Computed values

Formula	Symmetry	Theory	Remark	ΔH$_f$ [eV per atom]	experimental value
BaBeSe$_2$	P3m1	DFT (PBE)	-	-0.91	-
1T-NiTe2	P-3m1	PET-OMat-S (machine-learned potential)	doubtful: it includes the strain energy of another functional's geometry	-0.23	formation enthalpy -21 kcal/mol (298 K)
α-silicon nitride	-	DFT (PBE)	-	-1.06	formation enthalpy -828.9 kJ/mol (α)
F$_2$HfMoO$_4$	Pmmm	RPBE	-	-2.55	-
GePb$_3$Si$_6$	R3m	PET-MAD-S 1.6 (machine-learned potential)	-	0.34	-
AsNPbV	P3m1	PET-OMat-S (machine-learned potential)	-	-0.15	-
Sb$_2$V$_3$	R$\bar{3}$m	DFT (PBEsol)	-	-0.11	-
Al$_2$As$_3$B$_2$P	P$\bar{6}$m2	PBE+D3(BJ)	-	0.40	-